DFT results

[r²SCAN] CuAuO₂ (I4₁22, no. 98), Ge_Au defect, 1 in 8: electronic density of states near the Fermi level (within about 0.4 eV) = 0.447 states/eV per atom
[HSEsol] Nb₁₂Al₃Sn (Pmmm, no. 47), V_Nb× defect (site 3 of 5), 32-atom cell: electronic density of states near the Fermi level (within about 0.4 eV) = 0.866 states/eV per atom
[PBEsol] Ni2Ge (P63/mmc), Ga substituting for Ni (11-fold site), 1 in 24: electronic density of states near the Fermi level (within about 0.4 eV) = 0.554 states/eV per atom
[r²SCAN] HfRh₂Co (P4/mmm, no. 123), Hf_Co× defect, 32-atom cell: electronic density of states near the Fermi level (within about 0.4 eV) = 0.540 states/eV per atom, spin polarization near the Fermi level = -43.80 %, net spin magnetisation per cell = 15.15 μB, largest atomic spin magnetic moment = 2.061 μB
[PBEsol] ZrCu₄Zn (F-43m, no. 216), Zr_Cu× defect, 24-atom cell: electronic density of states near the Fermi level (within about 0.4 eV) = 0.483 states/eV per atom
[r²SCAN] LaRh (P2₁/m, no. 11): electronic density of states near the Fermi level (within about 0.4 eV) = 0.460 states/eV per atom, Voigt–Reuss–Hill shear modulus = 19.12 GPa, Young's modulus (Voigt–Reuss–Hill average) = 53.10 GPa, Poisson's ratio (Hill) = 0.389, longitudinal sound velocity v_l (polycrystalline) = 3.513 km/s, transverse elastic wave velocity in the polycrystal = 1.500 km/s
[HSEsol] BaMgCu (P4/nmm, no. 129), V_Mg× defect, 24-atom cell: electronic density of states near the Fermi level (within about 0.4 eV) = 0.615 states/eV per atom
[r2SCAN+SOC] HfGaAl₂ (I4/mmm, no. 139): electronic density of states near the Fermi level (within about 0.4 eV) = 0.281 states/eV per atom
[r²SCAN] Fe₆Co₂PtNi (P4mm, no. 99), Mn_Fe defect (next to 4 Fe and 4 Ni), 8.33% Mn: electronic density of states near the Fermi level (within about 0.4 eV) = 0.533 states/eV per atom, spin polarization near the Fermi level = -50.83 %, net spin magnetisation per cell = 45.15 μB, largest atomic spin magnetic moment = 3.503 μB
[r2SCAN-L] NaInGe (F-43m), Cd substituting for Na, 1 in 8: electronic density of states near the Fermi level (within about 0.4 eV) = 0.149 states/eV per atom
[optB88-vdW] VTa3NbC5 (R3m), Mo substituting for Ta (site 3 of 3), 16.7% Mo: electronic density of states near the Fermi level (within about 0.4 eV) = 0.418 states/eV per atom
[WC] BaLa3In2 (Pmc21), Pb substituting for In (10-fold site), 1 in 8: electronic density of states near the Fermi level (within about 0.4 eV) = 1.129 states/eV per atom